First-principles data

r2SCAN molecular dynamics gives the recoil ejection of F from the surface of fluorinated rutile SnO2(110), with 4.7 terminal F and 4.7 bridging F per nm² (outermost F atom with 1 F-Sn bond to the surface, 4.687 eV recoil along the outward surface normal, 1.29 nm² cell, 0 K, single trajectory) a backward pull on the F atom 8.31 fs into the trajectory of 3.72 eV/Å, a backward pull on the F atom 19.38 fs into the trajectory of 2.49 eV/Å, a backward pull on the F atom 35.59 fs into the trajectory of 1.01 eV/Å and a backward pull on the F atom 56.59 fs into the trajectory of 0.37 eV/Å.
r2SCAN molecular dynamics gives the recoil ejection of F from the surface of bare buckled-dimer Ge(100)-p(2×2) + F (12.5 nm⁻²) (outermost F atom with 1 F-Ge bond to the surface, 5.395 eV recoil along the outward surface normal, 1.28 nm² cell, 0 K, single trajectory) a backward pull on the F atom 7.74 fs into the trajectory of 3.99 eV/Å, a backward pull on the F atom 17.82 fs into the trajectory of 2.74 eV/Å, a backward pull on the F atom 31.9 fs into the trajectory of 1.09 eV/Å, a backward pull on the F atom 47.17 fs into the trajectory of 0.46 eV/Å and a backward pull on the F atom 70.05 fs into the trajectory of 0.14 eV/Å.
r2SCAN molecular dynamics gives the recoil ejection of F from the surface of rearranged form of fluorinated β-Ga2O3(010), with terminal F and bridging F (1.37 nm² slab at 0 K, F launched at 6.866 eV along the outward normal from 0.31 Å below the top atom, 2 bonds to substrate Ga, single run) a backward pull on the F atom 6.65 fs into the trajectory of 3.63 eV/Å, a backward pull on the F atom 14.44 fs into the trajectory of 3.49 eV/Å, a backward pull on the F atom 22.54 fs into the trajectory of 2.66 eV/Å, a backward pull on the F atom 35.24 fs into the trajectory of 1.31 eV/Å, a backward pull on the F atom 51.75 fs into the trajectory of 0.56 eV/Å and a backward pull on the F atom 69.75 fs into the trajectory of 0.25 eV/Å.
r2SCAN molecular dynamics predicts that the recoil ejection of F from the surface of hydroxylated monoclinic HfO2(001), with 7.6 bridging OH per nm², then modified (added HF: 0.9 per nm²) (kick along the outward normal to the F atom, which has 1 F-Hf bond to the surface and lies 0.08 Å below the highest atom, 1.06 nm² cell at 0 K, one trajectory after a recoil of 8.409 eV) (remark: the fragment may still share charge with the slab where its flight was stopped) has a backward pull on the F atom 5.95 fs into the trajectory of 2.55 eV/Å, a backward pull on the F atom 12.42 fs into the trajectory of 2.25 eV/Å, a backward pull on the F atom 18.31 fs into the trajectory of 1.78 eV/Å, a backward pull on the F atom 25.99 fs into the trajectory of 1.35 eV/Å, a backward pull on the F atom 34.31 fs into the trajectory of 0.92 eV/Å and a backward pull on the F atom 41.67 fs into the trajectory of 0.73 eV/Å.